crystal	space group	case	method	remark	energy of formation [eV]
TaNb14Rh	P4/mmm	neutral niobium vacancy defect (site 4 of 5), 32-atom cell, from the pure elements	vdW-DF2	doubtful: it includes the strain energy of another functional's geometry	1.3
MgAuIn	P-62m	neutral Mg-on-Au antisite (next to 3 In and 6 Mg), 27-atom cell, from the pure elements	DFT (PBEsol)	-	1.1
In6TeS2Se3	Cm	neutral In vacancy (site 2 of 6), 36-atom cell, from the pure elements	HSE06+D3(BJ)	doubtful: it includes the strain energy of another functional's geometry	3.1
Fe4Co4Ni5	I4/m	neutral Ni vacancy (next to 4 Fe and 8 Ni), 26-atom cell, from the pure elements	hybrid DFT (HSE06)	doubtful: it includes the strain energy of another functional's geometry	1.9
Ge2Sb4STe7	Cm	neutral hydrogen interstitial, 42-atom cell, from the pure elements	DFT (LDA)	doubtful: it includes the strain energy of another functional's geometry	0.1
Ba2AgZn3	Fmmm	neutral barium vacancy defect (next to 2 Ag and 10 Zn), 24-atom cell, from the pure elements	PET-OMat-S (machine-learned potential)	-	2.0
MnBi2Te4	P-1	neutral bismuth vacancy defect (7-fold site), 28-atom cell, from the pure elements	optPBE-vdW	not the ground state; doubtful: it includes the strain energy of another functional's geometry	1.0
Sr2CoWO6	P2_1/c	neutral tungsten antisite on the cobalt site, 40-atom cell, from the pure elements	hybrid DFT (HSE06)	doubtful: it includes the strain energy of another functional's geometry	2.3